Q: What does DFT-r2SCAN give for the (10-10) surface of TiCoGe [P63mc] (6.9 Å film)?
A: The calculated bandgap energy is 0.00 eV.

Task: estimate the DFT-r2SCAN result for monoclinic WNi3Pt3Cu5 [Cm, monoclinic].
Answer: calculated bandgap energy 0.00 eV